First-principles data

r2SCAN+U gives a (101) slab of tetragonal Ir1 Ni1 O6 Sb1 (space group P42nm, no. 102) a surface formation energy of 1.6 J/m^2. r2SCAN+rVV10 predicts that the (110) surface of Fe7Ge (space group Fm-3m) has a surface formation energy of 2.5 J/m^2. r2SCAN+U predicts that a (11-22) slab of hexagonal gallium iron oxide (FeGaO3) (space group P63/mmc, no. 194) has a surface formation energy of 1.2 J/m^2. r2SCAN meta-GGA predicts that a (21-30) slab of wurtzite aluminium arsenide (space group P63mc, no. 186) has a surface formation energy of 0.8 J/m^2. DFT (PBEsol) gives a (0001) slab of hexagonal Ga1 Ti1 V1 (space group P63/mmc, no. 194) a surface formation energy of 2.4 J/m^2. r2SCAN meta-GGA predicts that the (010) surface of HfZn3 (space group Cmcm) has a surface formation energy of 1.5 J/m^2. r2SCAN+rVV10 gives a (11-20) slab of trigonal Al1 Cr2 (space group P-3m1, no. 164) a surface formation energy of 2.4 J/m^2. r2SCAN meta-GGA predicts that a (01-11) slab of wurtsalt ZnZrN2 (remark: may be polar) has a surface formation energy of 1.6 J/m^2. r2SCAN meta-GGA predicts that a (10-12) slab of hexagonal Cr1 N3 Nb2 (space group P-62m, no. 189) has a surface formation energy of 2.3 J/m^2. r2SCAN meta-GGA gives the (013) surface of Mn9FeZnAl4B10 (space group Amm2) a surface formation energy of 2.2 J/m^2. r2SCAN+rVV10 predicts that a (310) slab of cubic As4 Th3 (space group I-43d, no. 220) (remark: may be polar) has a surface formation energy of 1.4 J/m^2. Measurements on Fe (Im-3m) find a mean surface energy of 2.17 J/m². r2SCAN meta-GGA predicts that a (100) slab of α-elemental iron has a surface formation energy of 2.4 J/m^2.